Calculated properties

With HSE, we obtain for gallium on the silicon site (site 2 of 2) in Co₆Hf₂ZrSi₆ [Fmmm] (1 in 18) a density of states within about 0.4 eV of the Fermi level of 0.292 states/eV per atom.

Calculations on arsenic on the germanium site (site 2 of 3) in Y₂CuNi₃Ge₄ [P4̄m2] (1 in 12) with GGA-PBEsol yield a density of states within about 0.4 eV of the Fermi level of 0.463 states/eV per atom.

Calculations on a neutral indium-on-titanium antisite (11-fold site) in Ti₅InGa₂ [I4/mcm] (32-atom cell) with mTASK yield a density of states within about 0.4 eV of the Fermi level of 0.912 states/eV per atom.

Calculations on Hf₂Ta₂CN₃ [P3̄m1] with r²SCAN yield a density of states within about 0.4 eV of the Fermi level of 0.298 states/eV per atom.

Calculations on a neutral palladium-on-platinum antisite in Mg₂PtPd [Cmmm] (32-atom cell) with GGA-PBEsol yield a density of states within about 0.4 eV of the Fermi level of 0.243 states/eV per atom.

Calculations on BaMnAlIn₂ [P4/mmm] with r²SCAN yield a density of states within about 0.4 eV of the Fermi level of 0.464 states/eV per atom, a shear modulus (Hill average) of 37.97 GPa, a Young's modulus (Hill average) of 95.10 GPa, a Poisson's ratio (Hill average) of 0.252, a longitudinal speed of sound in a polycrystal of 4.369 km/s and a transverse speed of sound in a polycrystal of 2.515 km/s.

Calculations on tin on the antimony site in Y₆FeSb₂ [P6̄2m] (16.7% Sn) with HSE yield a density of states within about 0.4 eV of the Fermi level of 0.576 states/eV per atom, a spin polarisation near the Fermi level of -12.67 %, a net spin moment of the cell of 1.572 μB and a largest spin moment on one atom of 2.931 μB.

With optPBE-vdW, we obtain for silver on the iridium site in IrRhCoAl₃ [P4mm] (1 in 4) a density of states within about 0.4 eV of the Fermi level of 0.372 states/eV per atom, a spin polarisation near the Fermi level of 12.20 %, a net spin moment of the cell of 2.23 μB and a largest spin moment on one atom of 0.586 μB.

With r2SCAN+rVV10, we obtain for MAX-phase Nb₂GaC a density of states within about 0.4 eV of the Fermi level of 0.376 states/eV per atom.

With r²SCAN, we obtain for iron on the cobalt site in Hf₃RhCo₂ [P4/mmm] (1 in 8) a density of states within about 0.4 eV of the Fermi level of 0.556 states/eV per atom and a spin polarisation near the Fermi level of 39.02 %.

Calculations on a neutral platinum vacancy in PtAgF₆ [R3̄] (32-atom cell) with GGA-PBEsol yield a density of states within about 0.4 eV of the Fermi level of 0.900 states/eV per atom.

With r²SCAN, we obtain for copper on the manganese site in Ti₃MnFe₂ [P4/mmm] (1 in 4) a density of states within about 0.4 eV of the Fermi level of 0.451 states/eV per atom, a net spin moment of the cell of 0.000 μB and a largest spin moment on one atom of 0.000 μB.

With HSE, we obtain for neutral interstitial platinum in Sr₂Pt₃Sn [R3̄m] (24-atom cell) a density of states within about 0.4 eV of the Fermi level of 0.341 states/eV per atom.

With SG4, we obtain for Ga4PSb3 [R3m] a density of states within about 0.4 eV of the Fermi level of 0.059 states/eV per atom.

With DFT-LDA, we obtain for La₂Ru₃Ni [R3̄m] a density of states within about 0.4 eV of the Fermi level of 0.974 states/eV per atom.

With r2SCAN+rVV10+SOC, we obtain for Au₂Ag₈In [C2/m] a density of states within about 0.4 eV of the Fermi level of 0.262 states/eV per atom.

Calculations on a neutral Zr vacancy (next to 4 Cu and 3 P) in Zr2CuP [Amm2] (28-atom cell) with HSE yield a density of states within about 0.4 eV of the Fermi level of 0.457 states/eV per atom.

Calculations on LaNb₂Al₄ [I4/mmm] with GGA-PBEsol yield a density of states within about 0.4 eV of the Fermi level of 0.699 states/eV per atom.

Calculations on Ca₃Nb₃Ir₆AlZn₂ [F222] with HSE yield a density of states within about 0.4 eV of the Fermi level of 0.447 states/eV per atom.

Calculations on Sn₆Ge₃Si [Cm] with SCAN+rVV10 yield a density of states within about 0.4 eV of the Fermi level of 0.128 states/eV per atom.

Calculations on Co₂AlSi₂ [P3̄m1] with optB88-vdW yield a density of states within about 0.4 eV of the Fermi level of 0.329 states/eV per atom.

With r²SCAN, we obtain for niobium on the tantalum site (next to 6 Mo and 2 Ta) in Ta₂Mo [P3̄m1] (1 in 24) a density of states within about 0.4 eV of the Fermi level of 0.943 states/eV per atom.

With r²SCAN, we obtain for cobalt on the nickel site in Tb₂NiAs₂ [P6₃/mmc] (1 in 6) a density of states within about 0.4 eV of the Fermi level of 0.607 states/eV per atom, a spin polarisation near the Fermi level of -53.73 %, a net spin moment of the cell of 73.46 μB and a largest spin moment on one atom of 5.982 μB.

With WC, we obtain for indium on the lead site in PbSi₃ [P4̄m2] (1 in 8) a density of states within about 0.4 eV of the Fermi level of 0.195 states/eV per atom.

Calculations on gold on the platinum site (next to 3 Ca, 4 Pt, 3 Sn and 1 Y) in CaYPt₄Sn₂ [P6̄m2] (1 in 16) with GGA-PBEsol yield a density of states within about 0.4 eV of the Fermi level of 0.469 states/eV per atom.

Calculations on Pb substituting for As in AuBi2As [R3m] (1 in 7) with HSE yield a density of states within about 0.4 eV of the Fermi level of 0.388 states/eV per atom.

Calculations on a neutral Sr vacancy in SrPdIn [P-6m2] (36-atom cell) with GGA-PBEsol yield a density of states within about 0.4 eV of the Fermi level of 0.623 states/eV per atom.

Calculations on a neutral N vacancy (site 1 of 2) in Y4ZnN3 [P63/mmc] (48-atom cell) with r²SCAN yield a density of states within about 0.4 eV of the Fermi level of 0.439 states/eV per atom.

Calculations on Hf₂Ti₂N₃ [P1̄] with HSEsol yield a density of states within about 0.4 eV of the Fermi level of 0.334 states/eV per atom.

Calculations on a neutral zirconium vacancy in Zr₂Cu₂GeSiAs₂ [P4̄m2] (32-atom cell) with r²SCAN yield a density of states within about 0.4 eV of the Fermi level of 0.276 states/eV per atom.

Calculations on a neutral Ge vacancy (site 4 of 5) in Ge9C [Cm] (30-atom cell) with DFT-LDA yield a density of states within about 0.4 eV of the Fermi level of 0.238 states/eV per atom.

Calculations on Pd3Pt2NiGe3 [Pm] with r2SCAN+SOC yield a density of states within about 0.4 eV of the Fermi level of 0.260 states/eV per atom.